formula & case & method & remark & vacancy-mediated migration barrier into an adjacent W vacancy [eV] \\
\hline
amorphous W$_{36}$Si$_{14}$N$_{50}$ with one W atom replaced by Na & unweighted average over sites & DFT (r2SCAN) & not checked against measurements; a learned potential made the glass; only 2 sites gave a value; sites were chosen for an easy hop of the host's atom & 0.94 \\